Relaxed structures from a DFT study of an ordered monolayer of the phosphonic acid C18H39O3P (R-PO(OH)2 → RPO3H* + ½ H2, R = octadecyl) on bare TiN(100)

They can include metastable forms, forms that only their symmetry keeps from distorting, and reference structures, such as a clean host or a free molecule. Many lattices were held, and may come from another functional. Learned potentials proposed many of the starting structures, and made any amorphous part.

A slab (36 C, 76 H, 28 N, 6 O, 2 P and 28 Ti atoms), relaxed in rev-vdW-DF2 with the first 28 atoms held:
176
Lattice="-5.7992 7.4561 0 -5.7992 -3.3138 0 0 0 54" pbc="T T F"
Ti -6.214 -1.243 1
N -4.142 -0.829 1
Ti -2.071 -0.414 1
N 0 0 1
N -6.628 0.828 1
Ti -4.557 1.243 1
N -2.485 1.657 1
N -9.113 2.485 1
Ti -7.042 2.9 1
N -4.971 3.314 1
Ti -2.9 3.728 1
Ti -9.527 4.556 1
N -7.456 4.971 1
Ti -5.385 5.385 1
N -6.214 -1.243 3.112
Ti -4.142 -0.829 3.112
N -2.071 -0.414 3.112
Ti 0 0 3.112
Ti -6.628 0.828 3.112
N -4.557 1.243 3.112
Ti -2.485 1.657 3.112
Ti -9.113 2.485 3.112
N -7.042 2.9 3.112
Ti -4.971 3.314 3.112
N -2.9 3.728 3.112
N -9.527 4.557 3.112
Ti -7.456 4.971 3.112
N -5.385 5.385 3.112
Ti -6.192 -1.216 5.221
Ti -2.098 -0.417 5.223
N -0.007 -0.003 5.236
Ti -8.699 0.429 5.244
Ti -4.574 1.248 5.243
N -2.486 1.663 5.246
Ti -7.038 2.879 5.242
Ti -9.526 4.553 5.213
N -7.451 4.967 5.244
Ti -5.366 5.364 5.215
N -4.143 -0.826 5.259
N -6.631 0.829 5.268
N -9.109 2.488 5.259
N -4.968 3.309 5.27
Ti -2.485 1.643 7.234
Ti -7.466 4.974 7.233
Ti -5.801 7.452 7.218
N -6.227 -1.271 7.308
N -8.683 0.405 7.343
N -9.532 4.558 7.326
N -5.412 5.397 7.309
Ti -4.136 -0.85 7.392
N -2.062 -0.415 7.377
Ti -6.617 0.821 7.382
N -4.542 1.252 7.354
Ti -9.11 2.504 7.378
N -7.041 2.909 7.369
Ti -4.972 3.339 7.388
O -4.329 -0.881 9.423
O -9.352 2.503 9.39
O -6.473 0.561 9.504
O -4.833 3.564 9.508
H -4.57 2.172 10.236
P -5.206 0.057 10.252
P -4.025 4.658 10.266
H -7.747 0.647 10.371
O -4.368 1.307 10.739
H -0.498 0.633 10.942
O -8.582 0.671 10.971
H -5.969 5.649 11.213
H -1.836 1.727 11.346
C -4.997 5.322 11.626
C -6.651 -1.944 11.689
C -5.664 -0.772 11.783
H -6.392 2.86 11.839
H -10.25 2.922 11.923
H -4.707 -1.11 12.218
H -2.194 -0.971 12.345
H -6.063 0.004 12.461
C -6.387 3.449 12.775
H -7.319 4.048 12.769
C -5.175 4.378 12.824
H -4.262 3.773 12.949
H -3.122 0.34 13.083
C -0.997 0.695 13.061
C -2.192 -0.25 13.187
H -5.864 -3.162 13.303
H -7.796 1.061 13.257
H -5.25 4.994 13.739
H -6.89 -1.832 13.836
H -9.311 4.86 13.843
H -5.475 1.864 13.917
C -6.368 2.517 13.988
C -7.612 1.657 14.169
H -8.499 2.311 14.281
C -2.199 -1.012 14.516
H -7.078 5.835 14.591
C -3.413 -1.92 14.717
H -4.337 -1.308 14.732
H -3.069 2.518 14.685
H -6.215 3.124 14.904
H -6.597 0.103 15.282
H -10.489 3.154 15.294
H -2.144 -0.287 15.353
C -7.504 0.733 15.382
C -2.923 3.151 15.583
H -3.833 3.777 15.66
H -8.224 4.07 15.962
C -9.139 4.692 15.991
H -4.185 0.734 16.12
C -10.356 3.79 16.192
H -5.473 -3.045 16.255
H -7.341 1.342 16.294
H -1.909 1.632 16.747
H -5.818 4.677 16.71
C -2.82 2.26 16.818
H -9.023 5.357 16.869
C -4.041 1.368 17.017
H -4.949 1.999 17.085
H -9.352 2.267 17.357
C -10.263 2.893 17.427
H -5.309 -1.044 17.551
C -5.684 5.305 17.613
H -2.675 2.893 17.716
H -6.597 5.93 17.679
H -6.959 2.879 18.133
H -3.036 -0.147 18.191
C -3.947 0.481 18.255
H -10.128 3.52 18.33
C -5.168 -0.413 18.45
H -6.077 0.216 18.519
H -4.688 3.775 18.775
C -5.596 4.404 18.845
H -0.627 0.476 18.986
C -6.819 3.509 19.035
H -7.73 4.137 19.103
H -3.808 1.116 19.153
H -4.16 -1.928 19.621
H -8.092 1.081 19.575
C -5.073 -1.304 19.687
H -5.458 5.03 19.748
C -6.292 -2.201 19.881
H -1.403 1.741 19.94
H -5.82 1.982 20.198
C -6.728 2.613 20.269
H -7.546 6.144 20.418
C -7.95 1.719 20.47
H -8.86 2.348 20.534
H -4.935 -0.67 20.585
H -3.443 2.626 21.045
C -0.407 0.229 21.124
H -11.094 3.744 21.069
H -6.584 3.243 21.168
C -1.63 -0.665 21.309
H -2.54 -0.035 21.343
H -6.954 0.198 21.643
C -7.856 0.836 21.714
H -8.681 4.376 21.814
C -3.283 3.266 21.935
H -6.077 -2.446 22.021
H -4.186 3.903 22.013
H -4.564 0.835 22.517
H -6.452 5.302 22.539
H -7.705 1.475 22.604
C -7.372 5.92 22.562
H -3.706 -1.822 22.735
C -8.592 5.011 22.714
H -2.268 1.756 23.099
C -3.176 2.383 23.179
C -4.4 1.493 23.387
H -5.313 2.098 23.514
H -7.28 6.567 23.457
H -9.42 3.469 24.026
H -7.64 3.497 23.964
C -8.542 4.132 23.962
H -3.026 3.025 24.066
H -4.294 0.852 24.276
H -8.516 4.745 24.878

A slab (36 C, 76 H, 28 N, 6 O, 2 P and 28 Ti atoms), relaxed in rev-vdW-DF2 with the first 28 atoms held:
176
Lattice="-5.7992 7.4561 0 -5.7992 -3.3138 0 0 0 54" pbc="T T F"
Ti -6.214 -1.243 1
N -4.142 -0.829 1
Ti -2.071 -0.414 1
N 0 0 1
N -6.628 0.828 1
Ti -4.557 1.243 1
N -2.485 1.657 1
N -9.113 2.485 1
Ti -7.042 2.9 1
N -4.971 3.314 1
Ti -2.9 3.728 1
Ti -9.527 4.556 1
N -7.456 4.971 1
Ti -5.385 5.385 1
N -6.214 -1.243 3.112
Ti -4.142 -0.829 3.112
N -2.071 -0.414 3.112
Ti 0 0 3.112
Ti -6.628 0.828 3.112
N -4.557 1.243 3.112
Ti -2.485 1.657 3.112
Ti -9.113 2.485 3.112
N -7.042 2.9 3.112
Ti -4.971 3.314 3.112
N -2.9 3.728 3.112
N -9.527 4.557 3.112
Ti -7.456 4.971 3.112
N -5.385 5.385 3.112
Ti -6.192 -1.223 5.219
Ti -2.091 -0.433 5.225
N 0.001 0 5.242
Ti -4.575 1.246 5.235
N -2.484 1.655 5.241
N -9.113 2.488 5.248
Ti -7.018 2.903 5.241
Ti -2.906 3.729 5.235
Ti -9.506 4.57 5.226
Ti -5.403 5.363 5.219
N -4.142 -0.825 5.256
N -6.635 0.83 5.256
N -4.965 3.313 5.272
N -7.455 4.967 5.261
Ti -0.004 0.003 7.227
Ti -2.495 1.656 7.223
Ti -9.111 2.485 7.237
N -6.224 -1.265 7.316
Ti -6.622 0.81 7.349
N -4.546 1.255 7.336
N -7.053 2.884 7.343
N -5.37 5.409 7.315
Ti -4.126 -0.844 7.371
N -2.063 -0.398 7.358
Ti -4.969 3.327 7.419
N -2.902 3.726 7.369
N -9.534 4.543 7.355
Ti -7.462 4.986 7.4
O -4.272 -0.772 9.44
O -7.291 4.95 9.411
O -6.502 0.588 9.489
O -5.141 3.509 9.49
P -5.526 -0.381 10.19
H -7.008 1.885 10.217
P -6.407 3.996 10.22
O -6.327 -1.756 10.501
H -1.491 1.685 10.625
O -7.264 2.74 10.704
H -5.154 6.61 10.814
H -3.93 1.958 10.912
H -9.764 2.19 11.517
H -2.941 0.615 11.572
C -4.963 5.948 11.678
C -5.066 0.317 11.786
C -3.838 1.24 11.75
C -6.021 4.844 11.76
H -6.988 5.264 12.092
H -8.316 0.298 12.237
H -5.943 0.874 12.151
H -9.464 5.034 12.256
H -4.898 -0.52 12.483
H -5.731 4.089 12.509
C -10.777 3.464 12.965
H -5.908 7.38 12.99
H -7.383 -0.926 13.129
C -3.714 2.009 13.067
C -2.528 2.968 13.14
C -9.571 4.38 13.145
H -4.646 2.58 13.225
H -8.651 3.766 13.175
H -7.06 2.086 13.643
H -2.496 -0.689 13.779
H -5.039 6.097 13.839
H -3.661 1.296 13.911
H -4.788 -1.609 14.381
C -8.373 0.54 14.388
H -3.493 4.469 14.355
C -9.67 5.223 14.417
C -7.162 1.456 14.549
H -6.241 0.843 14.604
C -2.659 -1.338 14.662
H -7.548 5.493 14.74
H -5.863 3.86 15.053
H -1.435 1.078 15.23
H -2.671 3.214 15.287
H -9.812 4.553 15.289
H -8.142 2.995 15.711
H -3.707 0.145 15.845
C -7.24 2.357 15.78
C -2.785 -0.468 15.911
H -5.103 2.602 16.033
C -6.007 3.241 15.961
C -1.581 0.446 16.129
H -0.663 -0.168 16.211
H -4.7 5.647 16.453
H -6.159 -0.432 16.655
H -7.38 1.735 16.686
H -2.924 -1.115 16.801
H -6.985 4.793 17.106
C -6.085 4.153 17.183
H -2.625 1.955 17.28
C -1.705 1.342 17.36
H -3.949 4.397 17.449
C -4.852 5.036 17.365
H -5.38 -1.673 17.639
C -6.297 -1.057 17.559
H -9.348 4.136 17.869
H -5.055 1.375 18.082
H -6.233 3.538 18.093
H -1.844 0.713 18.262
H -5.842 6.594 18.492
C -4.942 5.954 18.583
H -7.327 0.464 18.706
C -6.412 -0.156 18.786
C -9.511 3.524 18.778
H -8.61 2.885 18.873
C -5.199 0.751 18.985
H -4.286 0.13 19.068
H -8.211 5.937 19.31
H -3.952 3.186 19.52
H -5.102 5.343 19.492
H -6.555 -0.781 19.69
H -4.714 -2.373 19.894
C -9.617 4.44 19.997
H -6.227 2.276 20.129
C -5.313 1.653 20.213
C -8.387 5.32 20.213
H -7.489 4.678 20.315
C -4.1 2.558 20.419
H -3.188 1.935 20.502
H -1.294 0.274 20.769
H -9.792 3.827 20.901
H -8.636 1.666 20.985
H -5.462 1.028 21.116
H -3.601 -0.583 21.327
C -2.706 -1.226 21.436
H -5.125 4.083 21.563
C -1.478 -0.347 21.668
C -4.218 3.453 21.652
H -6.38 6.468 21.777
C -8.799 1.032 21.878
H -7.893 0.402 21.968
H -5.993 -1.23 22.225
H -8.687 5.612 22.336
H -4.38 2.821 22.548
H -7.491 3.441 22.472
H -2.509 1.189 22.784
C -1.606 0.56 22.892
H -9.816 2.562 23.019
C -6.18 -1.865 23.108
C -8.919 1.922 23.116
H -5.273 -2.471 23.271
C -7.683 2.792 23.342
H -6.784 2.169 23.489
H -1.777 -0.065 23.789
H -6.304 -1.202 23.978
H -9.095 1.285 24.004
H -7.793 3.438 24.228

A slab (36 C, 76 H, 28 N, 6 O, 2 P and 28 Ti atoms), relaxed in rev-vdW-DF2 with the first 28 atoms held:
176
Lattice="-5.7992 7.4561 0 -5.7992 -3.3138 0 0 0 54" pbc="T T F"
Ti -6.214 -1.243 1
N -4.142 -0.829 1
Ti -2.071 -0.414 1
N 0 0 1
N -6.628 0.828 1
Ti -4.557 1.243 1
N -2.485 1.657 1
N -9.113 2.485 1
Ti -7.042 2.9 1
N -4.971 3.314 1
Ti -2.9 3.728 1
Ti -9.527 4.556 1
N -7.456 4.971 1
Ti -5.385 5.385 1
N -6.214 -1.243 3.112
Ti -4.142 -0.829 3.112
N -2.071 -0.414 3.112
Ti 0 0 3.112
Ti -6.628 0.828 3.112
N -4.557 1.243 3.112
Ti -2.485 1.657 3.112
Ti -9.113 2.485 3.112
N -7.042 2.9 3.112
Ti -4.971 3.314 3.112
N -2.9 3.728 3.112
N -9.527 4.557 3.112
Ti -7.456 4.971 3.112
N -5.385 5.385 3.112
Ti -6.194 -1.223 5.214
Ti -2.091 -0.435 5.231
N 0 -0.001 5.242
Ti -4.574 1.242 5.236
N -2.486 1.654 5.241
N -9.113 2.49 5.246
Ti -7.019 2.905 5.24
Ti -2.906 3.73 5.228
Ti -9.505 4.572 5.232
Ti -5.406 5.366 5.217
N -4.143 -0.826 5.264
N -6.635 0.832 5.254
N -4.965 3.313 5.268
N -7.456 4.968 5.27
Ti -0.01 0.001 7.229
Ti -2.494 1.653 7.225
Ti -9.112 2.489 7.233
N -6.231 -1.26 7.291
Ti -6.631 0.823 7.345
N -4.547 1.251 7.347
N -2.899 3.727 7.348
N -5.368 5.412 7.306
Ti -4.136 -0.846 7.383
N -2.069 -0.401 7.373
N -7.048 2.886 7.352
Ti -4.956 3.324 7.404
N -9.532 4.541 7.364
Ti -7.454 4.979 7.418
O -7.207 4.94 9.446
O -4.438 -0.886 9.46
O -6.584 0.6 9.483
O -5.01 3.565 9.467
P -5.742 -0.513 10.138
O -6.626 -1.877 10.227
H -6.879 1.984 10.32
P -6.227 4.08 10.254
H -1.748 1.573 10.532
H -10.696 3.469 10.738
O -6.988 2.82 10.882
H -4.321 1.716 11.037
H -9.486 2.329 11.353
C -10.462 2.791 11.58
H -3.293 0.426 11.713
C -5.744 5.022 11.724
C -5.405 -0.001 11.823
C -4.234 0.988 11.867
H -9.147 5.234 12.127
H -6.685 5.479 12.075
H -6.321 0.477 12.211
H -5.203 -0.891 12.44
H -3.082 3.418 12.408
H -5.442 4.291 12.494
C -10.373 3.607 12.883
H -8.244 3.955 12.937
H -11.311 4.185 13
C -9.172 4.552 13
C -4.202 1.743 13.189
H -2.089 2.185 13.212
H -5.162 2.279 13.312
C -3.05 2.733 13.28
H -2.154 -0.446 13.628
H -10.349 2.906 13.743
H -7.717 1.895 13.831
H -4.144 1.026 14.031
C -9.179 5.356 14.31
H -4.32 -1.519 14.385
H -7.046 5.731 14.436
C -2.19 -1.148 14.484
C -3.085 3.545 14.569
H -4.042 4.099 14.625
H -6.768 0.652 14.661
C -7.725 1.209 14.702
H -1.028 1.319 15.07
H -9.204 4.651 15.165
H -6.596 3.679 15.274
H -3.087 2.855 15.436
C -2.214 -0.345 15.791
H -0.085 0.06 15.871
H -3.163 0.221 15.861
C -1.036 0.625 15.934
C -7.778 2.02 15.992
H -8.731 2.582 16.034
H -5.657 2.419 16.081
C -6.608 2.984 16.137
H -5.67 -0.215 16.494
H -2.219 -1.044 16.651
H -5.463 5.445 16.715
H -7.797 1.329 16.858
C -6.853 -1.874 17.23
H -4.726 -1.469 17.302
H -2.003 2.007 17.296
C -5.676 -0.904 17.362
C -6.647 3.786 17.434
H -4.524 4.184 17.518
H -7.599 4.349 17.49
C -5.474 4.75 17.578
H -4.506 1.572 17.922
H -1.057 0.751 18.098
H -10.121 3.898 18.165
H -6.659 3.089 18.295
C -5.696 -0.084 18.654
H -3.568 0.317 18.736
H -6.644 0.486 18.714
C -4.518 0.883 18.79
C -5.51 5.551 18.876
H -6.461 6.115 18.934
H -9.185 2.634 18.969
C -10.135 3.201 19.026
H -3.354 3.362 19.37
H -5.705 -0.771 19.524
H -3.179 -1.793 19.634
H -5.524 4.852 19.736
C -4.548 1.701 20.084
H -5.497 2.269 20.137
H -2.422 2.102 20.181
C -3.372 2.667 20.233
C -10.177 4 20.326
H -5.327 -2.889 20.377
H -8.052 4.393 20.438
C -9.001 4.961 20.491
H -8.022 1.842 20.865
H -4.563 1.011 20.95
H -2.052 -0.037 21.109
H -10.2 3.3 21.184
C -3.412 3.472 21.533
H -7.085 0.557 21.633
H -4.36 4.042 21.584
C -8.036 1.119 21.705
C -3.252 -1.702 21.796
H -4.204 -1.139 21.844
H -6.929 6.16 21.939
C -2.084 -0.734 21.971
H -3.437 2.773 22.392
H -6.842 3.567 22.385
H -6.755 -1.557 22.58
H -9.073 5.05 22.651
C -8.07 1.882 23.03
H -9.017 2.449 23.098
H -5.931 2.277 23.198
C -6.885 2.83 23.205
C -2.156 0.071 23.269
H -3.117 0.618 23.3
C -0.996 1.052 23.428
H -5.829 -2.792 23.458
H -8.091 1.155 23.863
H -2.176 -0.626 24.127
H -6.942 3.388 24.153
H -6.882 -1.668 24.351

A slab (36 C, 76 H, 28 N, 6 O, 2 P and 28 Ti atoms), relaxed in rev-vdW-DF2 with the first 28 atoms held:
176
Lattice="-5.7992 7.4561 0 -5.7992 -3.3138 0 0 0 54" pbc="T T F"
Ti -6.214 -1.243 1
N -4.142 -0.829 1
Ti -2.071 -0.414 1
N 0 0 1
N -6.628 0.828 1
Ti -4.557 1.243 1
N -2.485 1.657 1
N -9.113 2.485 1
Ti -7.042 2.9 1
N -4.971 3.314 1
Ti -2.9 3.728 1
Ti -9.527 4.556 1
N -7.456 4.971 1
Ti -5.385 5.385 1
N -6.214 -1.243 3.112
Ti -4.142 -0.829 3.112
N -2.071 -0.414 3.112
Ti 0 0 3.112
Ti -6.628 0.828 3.112
N -4.557 1.243 3.112
Ti -2.485 1.657 3.112
Ti -9.113 2.485 3.112
N -7.042 2.9 3.112
Ti -4.971 3.314 3.112
N -2.9 3.728 3.112
N -9.527 4.557 3.112
Ti -7.456 4.971 3.112
N -5.385 5.385 3.112
Ti -6.212 -1.238 5.226
N -4.136 -0.828 5.242
Ti -2.048 -0.413 5.224
Ti -8.697 0.438 5.24
Ti -4.58 1.257 5.211
N -2.49 1.662 5.238
Ti -7.048 2.887 5.245
Ti -9.548 4.532 5.226
N -7.455 4.966 5.249
Ti -5.365 5.384 5.237
N 0 0 5.26
N -6.633 0.827 5.268
N -9.11 2.487 5.278
N -4.973 3.318 5.252
Ti -4.142 -0.82 7.234
Ti -2.474 1.651 7.223
Ti -7.458 4.978 7.239
N -4.543 1.233 7.277
Ti -4.961 3.297 7.34
N -9.515 4.583 7.324
N -5.4 5.371 7.34
Ti -5.807 -3.296 7.396
N -6.211 -1.242 7.351
N -2.082 -0.413 7.368
Ti -6.639 0.821 7.387
Ti -9.115 2.49 7.431
N -7.052 2.91 7.355
N -2.892 3.719 7.367
O -4.92 3 9.445
O -11.469 4.12 9.432
O -6.365 0.854 9.53
O -9.323 2.659 9.488
O -3.913 0.667 10.022
P -5.219 1.645 10.118
P -10.596 3.123 10.21
H -5.395 4.324 10.154
H -3.087 1.043 10.391
O -5.682 5.177 10.627
H -3.47 -1.807 10.884
H -3.629 3.341 11.525
H -8.125 4.487 11.565
C -9.106 4.965 11.737
C -10.204 3.9 11.787
C -5.338 2.039 11.879
H -6.182 2.743 11.99
H -11.153 4.344 12.133
H -1.959 -0.129 12.334
C -4.016 2.699 12.338
H -5.579 1.13 12.456
H -3.254 1.914 12.51
H -9.942 3.106 12.507
H -8.41 1.632 12.93
C -3.29 -1.687 13.039
H -4.212 -1.073 13.091
C -2.071 -0.789 13.219
H -6.955 6.043 13.235
H -4.979 4.268 13.459
C -4.133 3.567 13.591
H -6.597 -1.707 13.828
C -8.652 1.053 13.843
H -9.148 5.074 13.901
H -7.8 0.36 13.987
H -7.368 3.492 14.288
C -2.151 0.055 14.491
H -3.066 0.678 14.461
H -4.377 2.947 14.475
C -0.937 0.954 14.714
H -5.82 -2.982 14.772
H -9.645 2.641 14.927
C -8.747 2.002 15.037
C -7.516 2.892 15.208
H -5.501 0.054 15.264
H -6.613 2.259 15.304
H -2.277 -0.614 15.365
H -6.234 5.332 15.684
H -1.964 2.434 15.913
C -6.842 -1.492 15.966
H -8.91 1.417 15.964
H -4.715 -1.191 16.238
C -5.635 -0.577 16.166
H -8.517 4.46 16.315
C -7.611 3.828 16.413
C -6.387 4.724 16.598
H -4.382 1.844 16.692
H -5.482 4.093 16.694
H -1.166 1.174 16.856
H -10.898 3.833 17.108
H -6.66 0.943 17.315
H -7.766 3.227 17.332
C -5.748 0.32 17.397
C -4.533 1.224 17.598
H -3.62 0.6 17.687
H -7.394 6.283 17.714
C -6.492 5.647 17.812
C -5.265 6.535 18.016
H -10.163 2.586 18.117
H -3.272 3.651 18.122
H -5.893 -0.306 18.298
H -3.986 -1.811 18.541
H -5.556 2.761 18.725
H -6.657 5.036 18.723
C -4.649 2.133 18.82
C -3.43 3.031 19.027
H -6.281 -2.683 19.136
H -2.522 2.403 19.121
C -11.176 4.138 19.235
C -9.952 5.029 19.446
H -9.05 4.395 19.547
H -7.963 2.142 19.566
H -4.806 1.515 19.725
H -2.887 0.003 19.984
H -4.455 4.571 20.15
H -5.543 6.837 20.142
C -3.55 3.94 20.249
C -8.13 1.519 20.468
H -5.177 -0.883 20.566
H -7.224 0.888 20.566
C -4.272 -1.515 20.666
C -3.052 -0.62 20.885
H -6.866 3.945 21.025
H -7.946 6.206 20.983
H -3.716 3.319 21.151
H -1.78 1.796 21.441
H -4.439 -2.133 21.571
H -9.157 3.057 21.59
C -8.254 2.424 21.694
C -7.035 3.316 21.922
H -4.082 0.915 22.011
H -6.13 2.685 22.02
C -3.177 0.283 22.112
C -1.959 1.178 22.342
H -1.057 0.547 22.459
H -5.76 5.745 22.486
H -8.424 1.802 22.593
H -6.457 0.282 22.915
H -3.345 -0.341 23.011
H -8.071 4.838 23.052
C -7.163 4.213 23.153
H -2.994 2.729 23.435
C -5.942 5.106 23.368
H -5.033 4.503 23.527
C -2.099 2.09 23.561
C -6.667 -0.35 23.794
H -5.772 -0.968 23.973
H -7.327 3.582 24.046
H -6.065 5.767 24.24
H -2.293 1.471 24.457
H -6.795 0.316 24.663
